DFT results

## Sn2GeSiO8 [Cmm2], neutral V(Sn) (site 1 of 2), 24-atom cell, from the pure elements
MACE-MPA-0 (machine-learned potential) results
formation energy: 10.4 eV

## GeSi4C [P3m1], neutral F(i), 24-atom cell, from the pure elements
LDA results
remark: doubtful: it includes the strain energy of another functional's geometry
formation energy: -3.0 eV

## Al4P3As [Amm2], neutral V(P) (site 1 of 2), 32-atom cell, from the pure elements
SevenNet-l3i5 (machine-learned potential) results
formation energy: 3.9 eV

## SnGe5 [P3m1], neutral H(i), 24-atom cell, Ge-rich
PET-OMat-S (machine-learned potential) results
formation energy: 0.9 eV

## BaSrNb2O6 [P4/mmm], neutral O vacancy (4-fold site), 30-atom cell, from the pure elements
PBE results
formation energy: 6.2 eV

## BP [P-6m2], neutral O interstitial, 36-atom cell, P-rich
LDA results
remark: doubtful: it includes the strain energy of another functional's geometry
formation energy: -1.7 eV

## Ge7S2SeTe4 [Cm], neutral V(Ge) (site 6 of 7), 42-atom cell, from the pure elements
PBE results
formation energy: 0.5 eV

## Ca4Al6O12S [I-43m], neutral Al vacancy, 46-atom cell, from the pure elements
PBEsol+D3 results
remark: doubtful: it includes the strain energy of another functional's geometry
formation energy: 12.7 eV

## Si3Ge3N8 [Pm], neutral V(Si) (site 1 of 3), 28-atom cell, from the pure elements
PBEsol+D3(BJ) results
remark: doubtful: it includes the strain energy of another functional's geometry
formation energy: 12.0 eV

## TaNbCo4 [F-43m], neutral V(Nb), 24-atom cell, from the pure elements
PBEsol results
formation energy: 2.7 eV

## Ge2Si [C2/m], neutral Ge(Si) (next to 2 Ge and 2 Si), 36-atom cell, Si-rich
PBE results
formation energy: -0.1 eV

## LiAl [I41/amd], neutral Al(Li), under -0.75% of biaxial strain in the (001) plane, 32-atom cell, Al-rich
PBEsol results
formation energy: 0.7 eV

## Cs2HfF6 [P-3], neutral Cs vacancy, 27-atom cell, from the pure elements
PBEsol results
formation energy: 7.1 eV

## Li3Ga2 [R-3m], neutral V(Ga), 35-atom cell, Ga-rich
SCAN results
remark: doubtful: it includes the strain energy of another functional's geometry
formation energy: 1.5 eV

## Ti4Co7Ge6 [Im-3m], neutral Ge(Co) (4-fold site), 34-atom cell, from the pure elements
MACE-MPA-0 (machine-learned potential) results
formation energy: 1.3 eV

## β-Ge3N4 [P63/m], neutral N(i), 42-atom cell, N-rich
r2SCAN results
formation energy: 4.7 eV

## InGa3As2Sb2 [P3m1], neutral Sb(As) (next to 3 Ga and 1 In), under +1.6% of biaxial strain in the (0001) plane, 32-atom cell, from the pure elements
PBE results
formation energy: 0.1 eV

## Y2Sc3InN6 [Pm], neutral Y vacancy (site 1 of 2), 36-atom cell, from the pure elements
PBE results
formation energy: 8.4 eV

## ZrTiH2 [Pmmm], neutral Zr vacancy, 32-atom cell, from the pure elements
PBE results
formation energy: 2.3 eV

## TaW3S7Se [P3m1], neutral V(S) (site 5 of 7), 36-atom cell, from the pure elements
SevenNet-0 (machine-learned potential) results
remark: doubtful: it includes the strain energy of another functional's geometry
formation energy: 2.8 eV

## Ba2ZrHfO6 [P4/mmm], neutral Ba(i), 30-atom cell, from the pure elements
revPBE results
remark: doubtful: it includes the strain energy of another functional's geometry
formation energy: 12.1 eV

## Ga4PN3 [P-43m], neutral N-on-P antisite, 64-atom cell, from the pure elements
MACE-MPA-0 (machine-learned potential) results
formation energy: -1.4 eV

## HfTa2NbC4 [P2/m], neutral V(Ta) (site 2 of 2), 32-atom cell, from the pure elements
PBEsol results
formation energy: 5.8 eV

## Ga2AlAsSb2 [Imm2], neutral Sb-on-As antisite, 30-atom cell, from the pure elements
SCAN results
remark: doubtful: it includes the strain energy of another functional's geometry
formation energy: 0.3 eV